Computed values

| Crystal | Symmetry | Case | Theory | E_form [eV/atom] | lab value |
|---|---|---|---|---|---|
| Ru5In2Ga9 | No. 139 | - | r2SCAN meta-GGA | -0.2 | - |
| AgZnGaSe3 | Cm | - | r2SCAN meta-GGA | -0.6 | - |
| sinoite (Si2ON2) | - | - | r2SCAN meta-GGA | -1.8 | formation enthalpy -925 kJ/mol (sinoite, 298.15 K) |
| ZrTi2Ge | No. 86 | spin-unpolarized | r2SCAN meta-GGA | -0.5 | - |
| Pt5B2 | C2/c | - | r2SCAN meta-GGA | -0.2 | - |
| Na2SO3 | No. 147 | - | HSE06 hybrid DFT | -1.7 | formation enthalpy -1100.8 kJ/mol (298 K) |
| SnAs3 | No. 166 | - | r2SCAN meta-GGA | 0.0 | - |
| LiH5C3O4 | No. 14 | - | rev-vdW-DF2 | -0.9 | - |
| NbMo | No. 227 | - | r2SCAN meta-GGA | -0.1 | - |
| Li4Ni3Fe3Sn2O16 | Cm | - | r²SCAN+U | -1.6 | - |
| BaAg2Ge2 | No. 139 | - | r2SCAN meta-GGA | -0.4 | - |
| Sr3Cu4Ge4 | No. 71 | - | r2SCAN meta-GGA | -0.4 | - |
| Ta2Sn | I4/mmm | - | r2SCAN meta-GGA | 0.0 | - |
| Ag2CdSiTe2Se2 | C2 | - | r2SCAN meta-GGA | -0.3 | - |
| CaBe2N2 | I4/mcm | - | r2SCAN meta-GGA | -1.3 | - |
| Ti4NiSi | No. 124 | - | r2SCAN meta-GGA | -0.5 | - |
| InGeTe | R-3m | - | r2SCAN meta-GGA | -0.3 | - |
| BaSrZnWO6 | F-43m | - | r2SCAN meta-GGA | -2.7 | - |
| FeCo6Al5 | No. 164 | - | r2SCAN meta-GGA | -0.5 | - |
| Ti4PdZn | No. 123 | - | r²SCAN+rVV10 | -0.3 | - |
| Sb(BF4)F4 | No. 14 | - | r²SCAN+rVV10 | -2.6 | - |
| Ca3Pd2Sn2 | Pbcm | - | r²SCANh | -0.9 | - |
| PbMg(BO3)2 | No. 148 | - | r²SCAN+rVV10 | -2.3 | - |
| NaCl-type YS | - | - | r²SCAN+rVV10 | -2.3 | - |
| Mg2ZnS3 | No. 9 | - | r2SCAN meta-GGA | -1.4 | - |
| ZnV2O6 | No. 15 | - | r²SCAN+U | -2.2 | - |
| La2NiRh | Amm2 | - | r2SCAN meta-GGA | -0.5 | - |
| Ca2Sc2O5 | No. 12 | - | r2SCAN meta-GGA | -3.5 | - |
| Sr23Ca8HoO32 | No. 123 | - | r²SCAN0 | -3.0 | - |
| BeIn2Se4 | No. 82 | - | r²SCAN+rVV10 | -0.7 | - |
| Mg2Au5Ga | No. 55 | - | r2SCAN meta-GGA | -0.4 | - |
| Li7Nb12O24 | No. 2 | - | r2SCAN meta-GGA | -2.6 | - |